| Formula | System | Method | Remark | Result |
|---|---|---|---|---|
| the intermediate in the aqueous cleavage of the B-O bond of [B(OH)F2-OSiH3]⁻ (a cluster model of borosilicate glass) by F⁻ | 3 further explicit waters, etchant at 1 mol/L, dissociative path; at this point: with the bond broken and nothing in its place | ωB97M-V/SMD//B3LYP-D4 | continuum solvation is poor at so high a charge | partial charge on the central B from IAO population analysis 1.12 e; q<sub>IAO</sub>(leaving O) -1.11 e |
| second transition state in the aqueous cleavage of the B-F bond of [B(OH)2F-F]⁻ by OH⁻ | 3 further explicit waters, etchant at 1 mol/L, dissociative path; at this point: B-O forms and H transfer | ωB97M-V/SMD//B3LYP-D4 | continuum solvation is poor at so high a charge | partial charge on the central B from IAO population analysis 0.97 e; q<sub>IAO</sub>(leaving F) -0.72 e; Wiberg bond order (WBO) of the forming boron–oxygen bond 0.29 |
| intermediate in the aqueous cleavage of the B-O bond of [B(OH)3-OSiH3]⁻ (a cluster model of borosilicate glass) by OH⁻ | 3 further explicit waters, etchant at 1 mol/L, dissociative path; at this point: with the bond broken and nothing in its place | ωB97M-V/SMD//B3LYP-D4 | continuum solvation is poor at so high a charge | partial charge on the central B from IAO population analysis 0.95 e; q<sub>IAO</sub>(leaving O) -1.05 e |
| second transition state in the aqueous cleavage of the B-F bond of [B(OH)2F-F]⁻ by acid hydrolysis with H3O⁺ | 3 further explicit waters, etchant at 1 mol/L, dissociative path; at this point: B-O forms | ωB97M-V/SMD//B3LYP-D4 | - | partial charge on the central B from IAO population analysis 1.02 e; q<sub>IAO</sub>(leaving F) -0.59 e; Wiberg bond order (WBO) of the forming boron–oxygen bond 0.24 |